Computed values

According to GLLB-SC, open-framework Si (Si24) in Cmcm, #63 (under uniaxial strain of +1.6% in the [001] direction) (remark: doubtful: the result may have an error that comes from the set-up or the analysis) has an electron effective mass m* of 0.30 m0. Measurements on unstrained Si (phase not stated) find an electron mass of 0.19 m_e (light electrons (smaller of two masses)).

At the DFT (LDA) level, Mg₂O₆Sn₃Zn in Pm, #6 shows an electron effective mass m* of 0.51 m0.

At the DFT-r2SCAN level, Hg₅Pb₃S₇Se in P3m1, #156 (remark: doubtful: the gap is so narrow that the bands may be inverted) shows an electron effective mass m* of 0.08 m0.

According to DFT-r2SCAN, ordered GeSe₀.₂₅Te₀.₇₅ in Pm, #6 (under uniaxial strain of +0.8% in the [100] direction) (remark: doubtful: the cells may differ in a second way, such as a distortion that only some of them made, so their differences needn't come from the stated change) has an electron effective mass m* of 0.30 m0.